DFT-PBEsol gives anatase-type TiO2 with Ti-site co-doping by 4 Mg and 8 Sb per 12 formula units (minimum-energy configuration among those tried, stress σ = 0, SG Cm, ideal anatase axes a ≤ b) (remark: the same calculation in r2SCAN+rVV10 missed its lab check) a polar soft-mode frequency ωSM along a of 260 cm-1, a polar soft-mode frequency ωSM along b of 268 cm-1 and an ω_soft (E ∥ c) of 416 cm-1.
r2SCAN+rVV10 gives perovskite SrZrO3:Y,Ta (1 Y_Zr + 1 Ta_Zr per 8 f.u.) (most stable configuration found, fully relaxed, P-1 symmetry, pseudocubic a ≤ b ≤ c) (remark: this method missed its lab check) a polar soft-mode frequency ωSM along a of 116 cm-1, a polar soft-mode frequency ωSM along b of 93 cm-1, an ω_soft (E ∥ c) of 153 cm-1, a ratio of the soft-mode dielectric strength to the ionic permittivity along a of 0.20, a fractional soft-mode contribution to ε_ion along b of 0.19 and a soft-mode fraction of the ionic dielectric tensor component ε_ion,cc of 0.10.
DFT-PBEsol gives a perovskite-type SrTiO3/SrZrO3 superlattice with (110) interfaces (alternating slabs 3 and 1 cation planes thick, cell and ions relaxed without stress, sp. gr. P21, pseudocubic axes ordered a ≤ b) (remark: the same calculation in r2SCAN+rVV10 missed its lab check; the cell is polar, so this may be a frozen ferroelectric's response; omits the quantum motion that keeps real SrTiO3 non-polar) a polar soft-mode frequency ωSM along a of 45 cm-1, a polar soft-mode frequency ωSM along b of 45 cm-1, an ω_soft (E ∥ c) of 132 cm-1, a ratio of the soft-mode dielectric strength to the ionic permittivity along a of 0.10, a fractional soft-mode contribution to ε_ion along b of 0.13 and a soft-mode fraction of the ionic dielectric tensor component ε_ion,cc of 0.19.
DFT (LDA) predicts that perovskite CaTiO3 where K substitutes for 1 Ca and Ta substitutes for 1 Ti, per 8 formula units (SG P1, 1 SQS cell, unstressed, pc axes a ≤ b ≤ c) (remark: the same calculation in r2SCAN+rVV10 missed its lab check; the perovskite cell's tilts and polarity may come from its cation order; the cell is polar, so this may be a frozen ferroelectric's response) has a polar soft-mode frequency ωSM along a of 95 cm-1, a polar soft-mode frequency ωSM along b of 48 cm-1, an ω_soft (E ∥ c) of 125 cm-1, a ratio of the soft-mode dielectric strength to the ionic permittivity along a of 0.14, a fractional soft-mode contribution to ε_ion along b of 0.71 and a soft-mode fraction of the ionic dielectric tensor component ε_ion,cc of 0.10.
DFT-PBEsol gives rutile TiO2 codoped with 1 Be_Ti and 1 W_Ti per 16 f.u. (lowest-energy arrangement identified, zero stress, space group P1, ideal rutile cell setting with a ≤ b) (remark: the same calculation in r2SCAN+rVV10 missed its lab check; the rutile cell is partly reconstructed; the rutile cell can't hold a distortion that may lower it; the cell is polar, so this may be a frozen ferroelectric's response; undoped rutile TiO2 comes out much too soft) a polar soft-mode frequency ωSM along a of 67 cm-1, a polar soft-mode frequency ωSM along b of 77 cm-1, an ω_soft (E ∥ c) of 61 cm-1, a ratio of the soft-mode dielectric strength to the ionic permittivity along a of 0.10, a fractional soft-mode contribution to ε_ion along b of 0.13 and a soft-mode fraction of the ionic dielectric tensor component ε_ion,cc of 0.55.
r2SCAN+rVV10 gives (Na, Ta) co-substituted perovskite BaTiO3 (2 Na on Ba sites and 2 Ta on Ti sites per 8 formula units) (single SQS, zero stress, space group Cm, pseudocubic a ≤ b ≤ c) (remark: this method missed its lab check; the cell is polar, so this may be a frozen ferroelectric's response; its force constants are noisier than usual) a polar soft-mode frequency ωSM along a of 149 cm-1, a polar soft-mode frequency ωSM along b of 149 cm-1, an ω_soft (E ∥ c) of 94 cm-1, a ratio of the soft-mode dielectric strength to the ionic permittivity along a of 0.14, a fractional soft-mode contribution to ε_ion along b of 0.14 and a soft-mode fraction of the ionic dielectric tensor component ε_ion,cc of 0.20.
DFT-PBEsol gives perovskite BaTiO3 where K substitutes for 4 Ba and Ta substitutes for 4 Ti, per 8 formula units (single SQS, fully relaxed, space group Cc, pseudocubic a ≤ b ≤ c) (remark: the same calculation in r2SCAN+rVV10 missed its lab check; the cell is polar, so this may be a frozen ferroelectric's response) a polar soft-mode frequency ωSM along a of 74 cm-1, a polar soft-mode frequency ωSM along b of 131 cm-1, an ω_soft (E ∥ c) of 131 cm-1, a ratio of the soft-mode dielectric strength to the ionic permittivity along a of 0.15, a fractional soft-mode contribution to ε_ion along b of 0.14 and a soft-mode fraction of the ionic dielectric tensor component ε_ion,cc of 0.14.
DFT (LDA) gives perovskite BaTiO3 with 1 In for Ti and 1 Nb for Ti in 8 formula units (lowest arrangement found, stress-free, space group Cm, pseudocubic axes a ≤ b ≤ c) (remark: the same calculation in r2SCAN+rVV10 missed its lab check; the cell is polar, so this may be a frozen ferroelectric's response) a polar soft-mode frequency ωSM along a of 110 cm-1, a polar soft-mode frequency ωSM along b of 110 cm-1, an ω_soft (E ∥ c) of 168 cm-1, a ratio of the soft-mode dielectric strength to the ionic permittivity along a of 0.15, a fractional soft-mode contribution to ε_ion along b of 0.15 and a soft-mode fraction of the ionic dielectric tensor component ε_ion,cc of 0.20.
r2SCAN+rVV10 predicts that anatase-type TiO2 with Ti-site co-doping by 1 Y and 1 V per 16 formula units (lowest-energy configuration found, zero stress, space group P1, axes of the ideal anatase cell with a ≤ b) (remark: this method missed its lab check; the cell is polar, so this may be a frozen ferroelectric's response) has a polar soft-mode frequency ωSM along a of 257 cm-1, a polar soft-mode frequency ωSM along b of 249 cm-1, an ω_soft (E ∥ c) of 313 cm-1, a ratio of the soft-mode dielectric strength to the ionic permittivity along a of 0.23, a fractional soft-mode contribution to ε_ion along b of 0.40 and a soft-mode fraction of the ionic dielectric tensor component ε_ion,cc of 0.14.
r2SCAN+rVV10 gives RP Ba4Ti3O10 ((001)-oriented film under +2% biaxial strain, space group Fmm2 (No. 42), ideal RP cell setting with a ≤ b) (remark: this method missed its lab check; r2SCAN+rVV10 missed a lab check of how strain shifts anatase's soft mode) a polar soft-mode frequency ωSM along a of 156 cm-1, a polar soft-mode frequency ωSM along b of 156 cm-1, an ω_soft (E ∥ c) of 179 cm-1, a ratio of the soft-mode dielectric strength to the ionic permittivity along a of 0.26, a fractional soft-mode contribution to ε_ion along b of 0.26 and a soft-mode fraction of the ionic dielectric tensor component ε_ion,cc of 0.22.
DFT (LDA) predicts that anatase TiO2:Bi,F (1 Bi replacing Ti, 1 F replacing O, 16-formula-unit cell) (lowest-energy configuration found, zero stress, space group P1, axes of the ideal anatase cell with a ≤ b) (remark: the same calculation in r2SCAN+rVV10 missed its lab check; functionals give different space groups; the cell is polar, so this may be a frozen ferroelectric's response) has a polar soft-mode frequency ωSM along a of 256 cm-1, a polar soft-mode frequency ωSM along b of 41 cm-1, an ω_soft (E ∥ c) of 324 cm-1, a ratio of the soft-mode dielectric strength to the ionic permittivity along a of 0.34, a fractional soft-mode contribution to ε_ion along b of 0.17 and a soft-mode fraction of the ionic dielectric tensor component ε_ion,cc of 0.17.
r2SCAN+rVV10 predicts that anatase TiO2 with 1 Bi for Ti and 1 interstitial H in 16 formula units (lowest arrangement found, stress-free, space group Pm, the ideal anatase cell's axes a ≤ b) (remark: this method missed its lab check) has a polar soft-mode frequency ωSM along a of 252 cm-1, a polar soft-mode frequency ωSM along b of 242 cm-1, an ω_soft (E ∥ c) of 309 cm-1, a ratio of the soft-mode dielectric strength to the ionic permittivity along a of 0.13, a fractional soft-mode contribution to ε_ion along b of 0.26 and a soft-mode fraction of the ionic dielectric tensor component ε_ion,cc of 0.10.